r2SCAN+rVV10 run on 1L PdSe2/RuO2(110) interface finished: unrelaxed work of adhesion = 0.637 J m⁻², interlayer distance = 1.919 Å, WF of the contact = 5.521 eV, vacuum level change (sheet-covered minus bare surface) = -0.428 eV
r2SCAN+rVV10 run on rhombohedral Sb2Te3(0001) with a monoclinic HfZrO4(001) [ferroelectric hafnia (100)] overlayer finished: work of separation = 0.33 J m⁻², minimum atom–atom distance between film and substrate = 3.16 Å, interfacial dipole = 0.21 eV
r2SCAN+rVV10 run on rhombohedral AlF3(10-14) with a cubic PbTiO3(110) overlayer finished: work of separation = 1.67 J m⁻², minimum atom–atom distance between film and substrate = 1.75 Å, interfacial dipole = -3.84 eV
r2SCAN+rVV10 run on rhombohedral MgTiO3(10-14) with a Ruddlesden-Popper Ba2ZrS4(001) overlayer finished: work of separation = 0.76 J m⁻², minimum atom–atom distance between film and substrate = 2.48 Å, interfacial dipole = -0.86 eV
r2SCAN with HSE06 band edges run on a-HfSiO4/largely disordered PbPd interface, with 4.5 O/nm² at the interface (remark: a learned potential made the glass; doubtful) finished: hole barrier height = 3.457 eV
r2SCAN with HSE06 band edges run on YGa6 on 3C-SiC(001) (remark: this method failed its lab check) finished: electron barrier height = 0.37 eV, hole barrier height = 1.85 eV
r2SCAN+rVV10 run on Fm-3m Ag(110) on P21/m ZrS3(001) (remark: this method failed a lab check: work of separation) finished: work of separation = 0.89 J m⁻²
r2SCAN run on a-ZrO2/crystalline Ni3Pt interface (remark: a learned potential made the glass) finished: work function of the separated electrode = 4.911 eV, unrelaxed W_sep = 1.581 J m⁻²
r2SCAN with HSE06 band edges run on largely disordered IrLa on amorphous HfSiO4 with 2 O/nm² between them (remark: a learned potential made the glass; doubtful) finished: hole barrier height = 4.943 eV
r2SCAN+rVV10 run on trigonal La2O3(0001) with a cubic VN(100) overlayer finished: minimum atom–atom distance between film and substrate = 2.06 Å, interfacial dipole = 0.53 eV
r2SCAN with hybrid band edges run on amorphous GaNbO4 on GaN (remark: a learned potential made the glass; this method failed a lab check: barrier for electrons) finished: electron barrier height = 1.167 eV
r2SCAN+rVV10 run on orthorhombic ScAlN2(110) [wurtzite (10-10)] with a tetragonal RuIn3(101) overlayer finished: work of separation = 1.67 J m⁻², minimum atom–atom distance between film and substrate = 2.14 Å, interfacial dipole = 1.47 eV